Calculated properties

Formula; Case; Theory; Remark; Log10 of the rate constant of crossing the barrier in s⁻¹ (from the adsorbed state, 300 °C); Log10 of the rate constant of crossing the barrier in s⁻¹ (from the adsorbed state, 400 °C)
OH-terminated amorphous SiO2 (4.1 OH nm⁻²); "reaction (O)2SiHCl* + H2O → (O)2SiH(OH)* + HCl (co-reactant's ligand exchange; following O-H* + SiHCl3 → O-SiHCl2* + HCl and then O-H* + O-SiHCl2* → (O)2SiHCl* + HCl; the grafted Si is bonded to two O of the surface), cell area 1.45 nm²"; transition-state theory on HSE06-D3(BJ)//r2SCAN+rVV10; "r2SCAN+rVV10 missed its lab check on barriers; one patch of a glass that a learned potential made; the saddle may be that of another motion"; 2.9; 4.0